DFT results

Calculations on an O atom (bonded to 4 Zn; 2.95 Å from the defect) at an O vacancy holding one H (charge +1; as H on metal; the missing O was bonded to 1 In and 3 Zn; nearest metals Zn at 2.0 Å, Zn at 2.2 Å, In at 2.6 Å, Zn at 2.7 Å and Zn at 3.2 Å) in amorphous InZnO_x (In/Zn = 1/5) with HSE06 on r²SCAN geometries (remark: such values missed their lab check; a learned potential made the glass) yield a ¹⁷O quadrupolar coupling constant C_Q of -0.95 MHz. With r²SCAN, we obtain for an O atom (bonded to 2 In and 1 Ga; 2.47 Å from the defect) at an O vacancy (charge +2; the missing O was bonded to 2 In and 1 Ga; nearest metals In at 2.2 Å, In at 2.3 Å, Ga at 2.8 Å, Ga at 3.3 Å and Ga at 3.5 Å) in amorphous In-Ga oxide (In:Ga = 1:2) (remark: such values missed their lab check; a learned potential made the glass; includes a lasting rearrangement of the glass) a ¹⁷O quadrupolar coupling constant C_Q of 6.63 MHz and an asymmetry parameter η of the electric field gradient tensor of 0.46. With r²SCAN, we obtain for an O atom (bonded to 2 Ga and 2 Zn at 1.94 to 2.04 Å) in amorphous Ga-Zn oxide (Ga:Zn = 2:1) (defect-free, quenched sample 8) (remark: such values missed their lab check; a learned potential made the glass) a ¹⁷O quadrupolar coupling constant C_Q of -2.21 MHz and an asymmetry parameter η of the electric field gradient tensor of 0.80. Calculations on an O atom (bonded to 3 In and 1 Zn at 2.06 to 2.30 Å) in amorphous InZnO_x (In/Zn = 5/1) (undefected host, quenched structure no. 7) with HSE06 on r²SCAN geometries (remark: such values missed their lab check; a learned potential made the glass) yield a ¹⁷O quadrupolar coupling constant C_Q of -1.73 MHz. With LAK on r²SCAN geometries, we obtain for an O atom (bonded to 2 In, 1 Ga and 1 Zn; 3.07 Å from the defect) at an O vacancy with one H 2.1 Å away (charge -1; as H on metal; the missing O was bonded to 3 In; the metals nearest to the vacant site are In at 1.8 Å, In at 2.1 Å, In at 2.5 Å, In at 3.7 Å and In at 3.7 Å) in amorphous multicomponent oxide with In, Ga and Zn cations in a mole ratio of 3:1:2 (remark: such values missed their lab check; a learned potential made the glass; the structure isn't a minimum in HSE06; it may ionize in a larger cell; metals trap two of the electrons, and in HSE06 such forms are almost never as stable as charge +1) a ¹⁷O quadrupolar coupling constant C_Q of -3.59 MHz. With r²SCAN, we obtain for an O atom (bonded to 1 In and 2 Ga; 2.37 Å from the defect) at interstitial H (charge -1; as a hydroxyl; nearest metals Ga at 2.4 Å, Zn at 2.4 Å, Ga at 2.5 Å, Ga at 2.5 Å and In at 2.8 Å) in amorphous multicomponent oxide with In, Ga and Zn cations in a mole ratio of 1:4:1 (remark: such values missed their lab check; a learned potential made the glass; metals trap two of the electrons, and in HSE06 such forms are almost never as stable as charge +1) a ¹⁷O quadrupolar coupling constant C_Q of 5.21 MHz and an asymmetry parameter η of the electric field gradient tensor of 0.12. Calculations on an O atom (bonded to 3 In; 3.74 Å from the defect) at interstitial H (charge -1; as H on metal; nearest metals Zn at 1.9 Å, In at 1.9 Å, Zn at 1.9 Å, Zn at 3.2 Å and Zn at 3.2 Å) in amorphous In-Zn oxide (In:Zn = 1:2) with r²SCAN (remark: such values missed their lab check; a learned potential made the glass; usually not the lowest form at this charge; includes a lasting rearrangement of the glass) yield a ¹⁷O quadrupolar coupling constant C_Q of 4.25 MHz and an asymmetry parameter η of the electric field gradient tensor of 0.54. Calculations on an O atom (bonded to 3 Ga at 1.84 to 1.98 Å) (the higher in coupling of 2 such) in amorphous Ga2O3 (defect-free, quenched sample 5) with HSE06 on r²SCAN geometries (remark: such values missed their lab check; a learned potential made the glass) yield a ¹⁷O quadrupolar coupling constant C_Q of 6.96 MHz. Calculations on an O atom (of a hydroxyl; neighbours Zn at 1.99 Å (which has 4 O), Zn at 2.13 Å (4 O), Zn at 2.16 Å (5 O); H at 0.987 Å; 0.99 Å from the defect) at interstitial H (charge +1; as a hydroxyl; nearest metals Zn at 2.3 Å, Zn at 2.5 Å, Zn at 2.5 Å, Zn at 2.6 Å and Ga at 2.8 Å) in amorphous multicomponent oxide with In, Ga and Zn cations in a mole ratio of 2:1:3 with r²SCAN (remark: such values missed their lab check; a learned potential made the glass) yield a ¹⁷O quadrupolar coupling constant C_Q of -4.57 MHz and an asymmetry parameter η of the electric field gradient tensor of 0.58. Calculations on an O atom (bonded to 1 In and 2 Ga; 2.95 Å from the defect) at an O vacancy holding one H (charge +1; as H on metal; the missing O was bonded to 4 In; nearest metals In at 2.2 Å, In at 2.2 Å, In at 2.5 Å, In at 2.6 Å and Ga at 3.6 Å) in amorphous InGaO_x (In/Ga = 2/1) with LAK on r²SCAN geometries (remark: such values missed their lab check; a learned potential made the glass) yield a ¹⁷O quadrupolar coupling constant C_Q of 5.29 MHz. With r²SCAN, we obtain for an O atom (bonded to 2 Ga and 1 Zn at 1.83 to 1.92 Å) in amorphous GaZnO_x (Ga/Zn = 5/1) (undefected host, quenched structure no. 7) (remark: such values missed their lab check; a learned potential made the glass) a ¹⁷O quadrupolar coupling constant C_Q of 6.65 MHz and an asymmetry parameter η of the electric field gradient tensor of 0.33. With r²SCAN, we obtain for an O atom (bonded to 4 In; 3.06 Å from the defect) at interstitial H (charge +1; as a hydroxyl; nearest metals In at 2.6 Å, In at 2.7 Å, In at 2.7 Å, In at 2.9 Å and In at 2.9 Å) in amorphous In$_2$O$_3$ (a-In$_2$O$_3$) (remark: such values missed their lab check; a learned potential made the glass) a ¹⁷O quadrupolar coupling constant C_Q of -2.86 MHz and an asymmetry parameter η of the electric field gradient tensor of 0.75. Calculations on an O atom (bonded to 1 In and 2 Zn at 1.94 to 2.15 Å) in amorphous multicomponent oxide with In, Ga and Zn cations in a mole ratio of 5:1:6 (undefected host, quenched structure no. 7) with HSE06 on r²SCAN geometries (remark: such values missed their lab check; a learned potential made the glass) yield a ¹⁷O quadrupolar coupling constant C_Q of -3.54 MHz. Calculations on an O atom (bonded to 3 Zn; 2.91 Å from the defect) at an O vacancy holding one H (charge -1; as H on metal; the missing O was bonded to 4 Zn; nearest metals Zn at 1.6 Å, Zn at 1.8 Å, Zn at 1.8 Å, Zn at 2.5 Å and Zn at 3.4 Å) in amorphous GaZnO_x (Ga/Zn = 1/5) with LAK on r²SCAN geometries (remark: such values missed their lab check; a learned potential made the glass; metals trap two of the electrons, and in HSE06 such forms are almost never as stable as charge +1) yield a ¹⁷O quadrupolar coupling constant C_Q of 4.21 MHz. Calculations on an O atom (bonded to 2 In and 2 Zn; 2.84 Å from the defect) at an O vacancy holding two H (charge 0; as two H on metals; the missing O was bonded to 1 In and 2 Zn; nearest metals Zn at 2.0 Å, In at 2.1 Å, Zn at 2.3 Å, In at 3.4 Å and In at 3.4 Å) in amorphous InZnO_x (In/Zn = 2/1) with LAK on r²SCAN geometries (remark: such values missed their lab check; a learned potential made the glass) yield a ¹⁷O quadrupolar coupling constant C_Q of -2.05 MHz. With r²SCAN, we obtain for an O atom (bonded to 1 In and 2 Ga; to 1 In and 2 Zn without the defect; 2.78 Å from the defect) at interstitial H (charge -1; as H on metal; nearest metals Zn at 1.6 Å, Zn at 1.8 Å, In at 2.6 Å, Ga at 3.1 Å and Ga at 3.4 Å) in amorphous multicomponent oxide with In, Ga and Zn cations in a mole ratio of 2:3:1 (remark: such values missed their lab check; a learned potential made the glass; usually not the lowest form at this charge; includes a lasting rearrangement of the glass) a ¹⁷O quadrupolar coupling constant C_Q of 6.02 MHz and an asymmetry parameter η of the electric field gradient tensor of 0.83.